Calculated properties

α-cristobalite SiO2(101) with 4.9 single silanols per nm², intact adsorbed MeNHNH2, coverage 0.61 per nm² by r2SCAN on r2SCAN+rVV10 geometries → ΔE_vac relative to the adsorbate-free surface -0.65 eV
bare (001) surface of monoclinic HfO2, intact adsorbed NF3, at a coverage of 0.95/nm² by r2SCAN on r2SCAN+rVV10 geometries (remark: the surface is metastable, as it has a lower form; at best metastable, as a reacted form is lower) → ΔE_vac relative to the adsorbate-free surface -0.53 eV
(2×1)-reconstructed Si0.5Ge0.5(100) with each dimer atom capped by a single Cl, reacted Si2H6 (split into ClH3Si (with Cl from the slab, with no bond to the surface) and SiH3 (on Ge)), at a coverage of 0.82/nm² by r2SCAN on r2SCAN+rVV10 geometries (remark: one random arrangement of the alloy; other products may be lower) → ΔE_vac relative to the adsorbate-free surface -0.08 eV
surface-hydroxylated m-ZrO2(-111) (4.5 OH_br/nm²), intact adsorbed CHF3, at a coverage of 0.75/nm² by r2SCAN on r2SCAN+rVV10 geometries → ΔE_vac relative to the adsorbate-free surface 0.03 eV
a-Al2O3 with OH coverage of 7.2 nm⁻², intact adsorbed octafluorocyclobutane, at a coverage of 0.90/nm² by r2SCAN on r2SCAN+rVV10 geometries (remark: one small patch, and a learned potential made the glass; the surface is metastable, as it has a lower form; a bond of the surface opens) → ΔE_vac relative to the adsorbate-free surface 0.03 eV
Si(111) with a full monolayer of F, one bound to each top Si atom, intact adsorbed pyridine, at a coverage of 0.87/nm² by r2SCAN on r2SCAN+rVV10 geometries (remark: an idealized termination) → ΔE_vac relative to the adsorbate-free surface -1.96 eV